| Crystal | Symmetry | System | Method | Remark | ¹H isotropic hyperfine coupling constant [MHz] | ¹H anisotropic hyperfine constant b (A∥ = a + 2b) [MHz] | net spin within the atom's Voronoi cell [electrons] |
|---|---|---|---|---|---|---|---|
| quartz (silica) | P3221 | H interstitial, charge 0, spin 1/2, about C2 symmetry, nucleus: H with 6 O at 2.31 to 2.42 Å and 2 Si at 2.47 Å, part of the defect and with the most spin | PBEsol on HSE06 geometries | this charge is never the stable one | 1340 | 2.44 | 0.794 |